Ca2 Nb1 O6 W1 (P4/m), at 8 GPa
functional: r2SCAN
lattice constant a: 5.427 Å
lattice constant c: 3.977 Å
density: 6.420 g/cm³
mean distance to the nearest neighbour: 2.073 Å
mean distance from the Ca site to its 12 nearest neighbours: 2.763 Å

ordered Ge<sub>0.5</sub>Si<sub>0.5</sub>O<sub>2</sub> (Cmmm), +2.4% uniaxial strain along [001], other dimensions held
functional: PBEsol
lowest optical phonon at the zone centre (negative if imaginary): 194.3 cm⁻¹

Bi1 K1 Mn1 (P4/nmm)
functional: HSE06
calculated band gap: 1.2 eV

ordered W<sub>0.75</sub>Mo<sub>0.25</sub>O<sub>3</sub> (P4/mmm), +2% biaxial strain in the (110) plane
functional: LDA
volume: 14 Å³/atom

cubic boron arsenide
functional: PBE0@PBE
calculated smallest direct gap: 4.733 eV
observed: smallest direct gap 4.12 eV (298 K, ellipsometry)

MgZnO2 (R-3m)
functional: PBEsol+U
static dielectric constant: 16

Ga1 In3 S1 Se3 (P3m1), +0.8% biaxial strain in the (0001) plane
functional: PBE+D3(BJ)
lowest optical phonon at the zone centre (negative if imaginary): 22.74 cm⁻¹

ε-Ti2N (P42/mnm), +3% uniaxial strain along [100]
functional: PBE
remark: without LO-TO splitting
highest zone-center phonon: 623 cm-1